First-principles data

compound & symmetry & case & method & remark & nitrogen adsorption energy ΔE$_{ads}$ per adatom (referenced to ½ N$_2$, negative if favorable, without zero-point correction) [eV] \\
\hline
molybdenum disilicide & I4/mmm & free-standing 1.19 nm thick (101) film, 12 atomic layers, both faces Si-terminated and cut 0.99 Å above the next Mo layer, with 7.4 N atoms/nm² adsorbed in an ordered layer on the top face & PBEsol on rescaled r2SCAN geometries & not checked against measurements; partly reconstructed from the ideal cut & -0.53 \\